Calculated properties

| Compound | Symmetry | Theory | Remark | Alloy formation enthalpy from the I-4 parent compounds Cd4ZnS5 and Cd4ZnSe5 [meV atom⁻¹] |
|---|---|---|---|---|
| monoclinic ZnCd4Se3S2 | C2, #5 | B1WC | doubtful: it includes the strain energy of another functional's geometry | 3.305 |